First-principles data

DFT-PBEsol predicts that Nd2BeO3 (Immm) has a crystallographic density D$_x$ of 7.55 g/cm3, an E$_{compound}$ − E$_{competing}$ phases of 139 meV per atom and a density of states at the Fermi energy of 0.13 per eV per atom.